With r²SCAN, we obtain for Sc3Co2Sn4 in C2/m a 3d-projected local density of states at the Fermi level per eV per scandium atom of 0.58, a 3d-projected local density of states at the Fermi level per eV per cobalt atom of 0.71, a 5s-projected local density of states at the Fermi level per eV per tin atom of 0.013 and a 5p-projected local density of states at the Fermi level per eV per tin atom of 0.18.
With r2SCAN+rVV10, we obtain for Bi$_{3}$Pt in P2$_{1}$/m, #11 a 5d-projected local density of states at the Fermi level per eV per platinum atom of 0.19, a 6s-projected local density of states at the Fermi level per eV per bismuth atom of 0.028 and a 6p-projected local density of states at the Fermi level per eV per bismuth atom of 0.41.
With r²SCAN, we obtain for Pt$_{2}$Ni$_{5}$Co in C2/m, #12 a 3d-projected local density of states at the Fermi level per eV per cobalt atom of 1.18, a 3d-projected local density of states at the Fermi level per eV per nickel atom of 1.05 and a 5d-projected local density of states at the Fermi level per eV per platinum atom of 0.46.
Calculations on Ir$_{2}$TiHfSr in I$\bar{4}$m2, #119 with r²SCAN yield a 4d-projected local density of states at the Fermi level per eV per strontium atom of 0.47, a 5d-projected local density of states at the Fermi level per eV per hafnium atom of 0.90, a 3d-projected local density of states at the Fermi level per eV per titanium atom of 1.51 and a 5d-projected local density of states at the Fermi level per eV per iridium atom of 0.20.